First-principles data

The reaction Si-O + H2 → Si-H + H-O of one molecule with one Si-O bond in Zn2SiO4 in the amorphous state (for one 1.6 Å Si–O bond chosen for a low-energy transition state, attacked Si bonded to 4 O, leaving O bonded to 1 Si and 1 Zn with a bond angle of 109°) was studied in r²SCAN+rVV10 (remark: this method missed its lab check on reaction energies; a learned potential made the glass; other bonds change too; the search is unsure in glasses with a metal; reducing the cations instead may be far more favourable), where its Gibbs free energy of reaction at 25 °C with each gas at 1 bar equals 1.00 eV, its Gibbs free energy of reaction at 400 °C with each gas at 1 bar equals 1.51 eV and its Gibbs free energy of reaction at 900 °C with each gas at 1 bar equals 2.19 eV.
the aqueous conversion of [TeO3]²⁻ (trigonal pyramidal, singlet) to [TeO2(OH)2]²⁻ (seesaw, singlet) (any H2O consumed or released counted as liquid water) was studied in PBE0-D3(BJ)/SMD//B3LYP-D4 with no outer waters (remark: not checked against measurements), where its ΔG° at 25 °C equals 12.3 kJ/mol.
Within HSE06, W at a substitutional site in diamond-cubic germanium (at the measured lattice, charge -1, spin 1/2, about D2d symmetry, nucleus: Ge with 4 Ge at 2.45 Å, 4.01 Å from the atom with the most spin, mean of 4 alike) is found to have an integrated spin magnetization in the atom's Voronoi volume of 0.017 electrons, a site-projected net spin of s character (PAW sphere) of 0.005 electrons and a p-orbital spin population in the atom's PAW sphere of 0.009 electrons.
Within r2SCAN, an O atom (bonded to 4 In; 3.67 Å from the defect) at interstitial H (charge -1; as a hydroxyl; nearest metals Ga at 2.3 Å, Zn at 2.6 Å, In at 2.7 Å, Ga at 2.7 Å and Ga at 3.0 Å) in amorphous phase of In-Ga-Zn-O with 3:2:1 cation stoichiometry (remark: not checked against measurements; a learned potential made the glass; it may ionize in a larger cell; metals trap two of the electrons, and in HSE06 such forms are almost never as stable as charge +1; without the cell's charged background, about 0.2 eV higher per unit of positive charge; with the core hole its sign may differ) is found to have an initial-state O 1s core-level shift (CLS) from the mean O binding energy in the defect-free film of -0.69 eV and a ΔE_B(O 1s, initial state) with respect to the same site in the defect-free cell of -0.09 eV.
La on the Hf sublattice paired with a missing O atom at the 180° ferroelectric domain wall on (100) in polar orthorhombic (Pca2₁) HfO2 (tetragonal distortion reversed and polar layers not offset, charge +1, defect at fractional (0, 0, 0) and (-0.25, -0.25, 0.25) of the non-polar parent cell, 3-coordinate O site, one defect per 51 Å² of wall, wall migrating with O moving across the cation plane) was studied in HSE06 on r²SCAN+rVV10 geometries (remark: not checked against measurements), where its pristine-wall migration barrier for the same area of wall equals 0.097 eV.
La on Si's site near the interface of SiO2 on the polar faces of 4H-SiC (0.9 Å into the 4H-SiC from interface 2, the C face, (000-1), of 4H-SiC against SiO2, at a site bonded to 4 C) was studied in HSE06 (remark: one site in one model; includes a wider rearrangement of the stack; not converged with the cell's size; its depth differs with its charge), where its trap energy E_T − E_V for the -1/-3 transition, with E_V of 4H-SiC equals 2.38 eV, its E_C − ε(-1/-3) of 4H-SiC equals 0.75 eV, its (-1/-3) charge transition level above the VBM of amorphous SiO2 equals 4.74 eV and its energy from the -1/-3 transition level up to the amorphous SiO2 CBM equals 2.73 eV.
a rearranged form of fluorinated α-Al2O3(1-102), with terminal F and bridging F, after adsorbing 4.9 HF per nm² (A = 1.22 nm² per surface cell) was studied in r²SCAN+rVV10 (remark: a rebuilt layer, which a real surface needn't reach; from a provisional projection), where its initial average ICOHP of the back bonds to fluorine and oxygen left intact by the modification, for surface aluminum that binds 1 of the introduced fluorine atoms equals -5.67 eV and its average ICOHP per intact back bond to F or O on the modified surface, for surface Al coordinated by 1 added F equals -4.87 eV.
A Tc atom occupying a Si lattice site in low quartz (silica) (charge -1, spin 2, about C2 symmetry, nucleus: O with 1 Si at 1.57 Å and 1 Tc at 1.93 Å, 1.93 Å from the atom with the most spin, mean of 2 alike) was studied in r²SCAN on HSE06 geometries, where its C_Q(¹⁷O) equals -3.39 MHz and its integrated spin magnetization in the atom's Voronoi volume equals 0.162 electrons.
a V_O–F pair near the orthorhombic Hf0.5Zr0.5O2(100)/amorphous SiO2 heterointerface (1.8 Å from interface 1, on the orthorhombic Hf0.5Zr0.5O2 side) was studied in HSE06 (remark: one site in one model; this method missed its lab check), where its E_t − E_V (+1/0, o-Hf0.5Zr0.5O2) equals 5.08 eV.
A Ga atom (with a share of the trapped electrons; neighbours O at 1.92, 1.93 and 2.00 Å; H at 1.96 Å; nearest metal Ga at 2.49 Å; 1.47 Å from the defect) at an O vacancy holding one H (charge -1; as H on metal; the missing O was bonded to 2 Ga and 1 Zn; nearest metals Ga at 1.5 Å, Ga at 1.5 Å, Zn at 2.0 Å, Zn at 3.8 Å and In at 3.8 Å) in InGaZnO4 in the amorphous state was studied in LAK on r²SCAN geometries (remark: such values missed their lab check; a learned potential made the glass; metals trap two of the electrons, and in HSE06 such forms are almost never as stable as charge +1), where its C_Q (e²qQ/h) of ⁷¹Ga equals -17.5 MHz and its EFG asymmetry parameter η equals 0.40.
Within r2SCAN, a Zn atom (neighbours O at 1.91, 1.93 and 1.94 Å; nearest metal Zn at 3.14 Å; 2.66 Å from the defect) at an O vacancy (charge +2; the missing O was bonded to 3 In and 1 Zn; nearest metals In at 2.2 Å, In at 2.4 Å, Zn at 2.7 Å, In at 2.7 Å and Zn at 2.9 Å) in amorphous phase of In-Ga-Zn-O with 3:1:1 cation stoichiometry (remark: such values missed their lab check; a learned potential made the glass) is found to have a ⁶⁷Zn quadrupole coupling C_Q (eQV_zz/h) of 48.6 MHz and an EFG asymmetry parameter η of 0.22.
SiH3N(CH3)2 adsorbed on Co/Si-terminated CoSi(100) precovered with 2.6 acac per nm² (1.56 nm² cell, acac: acetylacetonate) was studied in rev-vdW-DF2 (remark: it may split as it lands), where its adsorbate C–N bond length equals 1.45 Å, its adsorbate N–Si bond length equals 1.73 Å and its d_max(Si-H) within the adsorbate equals 1.51 Å.